Computed values

We ran r2SCAN on ScAgGa [P-6m2] and found that its magnetic moment per atom is 0.1 μB per atom.

We ran r2SCAN on Sr8AuZn2 [P-1] and found that its magnetic moment per atom is 0.0 μB per atom.